First-principles data

Compound; Symmetry; Functional; K_0 [GPa]
Zn3MnO4; Pmmm; rigid-ion Morse (force field); 169
PbN3Cl; P21/m; DFT-PBEsol; 47